r2SCAN gives AuC$_{2}$Hf$_{4}$In (space group P$\bar{6}$m2, #187) an In 5p orbital occupancy per atom of 2.3, a mean energy of the filled indium 5p states measured from the Fermi level of -2.64 eV, a C 2p orbital occupancy per atom of 3.3 and a mean energy of the filled carbon 2p states measured from the Fermi level of -3.59 eV.

r2SCAN predicts that IrPd$_{2}$Sc$_{3}$ (space group P4/mmm, #123) has a Sc 3d orbital occupancy per atom of 1.8, a mean energy of the filled scandium 3d states measured from the Fermi level of -2.78 eV, an Ir 5d orbital occupancy per atom of 8.1, a mean energy of the filled iridium 5d states measured from the Fermi level of -3.30 eV, a Pd 4d orbital occupancy per atom of 9.3 and a mean energy of the filled palladium 4d states measured from the Fermi level of -3.72 eV.